Calculations on C on O's site next to C on O's site in monoclinic ZrO2 (P21/c) (charge -1, spin 1/2, on the O site with 4 Zr at a mean 2.21 Å and the O site with 3 Zr at a mean 2.09 Å, about C1 symmetry, nucleus: Zr with 6 O at 2.03 to 2.51 Å and 1 C at 2.26 Å, 2.26 Å from the atom with the most spin) with HSE06 (remark: hardly checked against measurements for such a metal; this charge is never the stable one; much of the isotropic part may be the PAW potential's error; the isotropic part is numerically unsure by about 3 MHz; the orbital term is left out, and may be large; the isotropic part lacks core polarization) yield an isotropic ⁹¹Zr hyperfine coupling a of 26.1 MHz.